DFT results

hcp Dy (P63/mmc) by r2SCAN+D3 (remark: 4f moments left out) -> spin moment of Dy 0.34 μB [experiment: ordered moment 9.5 μB (hexagonal, for Dy, neutron diffraction)]